Calculated properties

Crystal & System & Functional & Effective coordination number of N & Mean bond length of N [Å] \\
\hline
zinc blende AlN co-doped with 16.7% Be and 16.7% Ge on the cation sites & stress-free, Al$_{32}$Be$_{8}$Ge$_{8}$N$_{48}$ SQS supercell, one configuration & r2SCAN+rVV10 & 4.0 & 1.868 \\
rock salt AlN with Ca on 4.17% of the cation sites and Sn on 4.17% of the cation sites & stress-free, one quasi-random Al44Ca2Sn2N48 cell & r2SCAN+rVV10 & 5.8 & 2.042 \\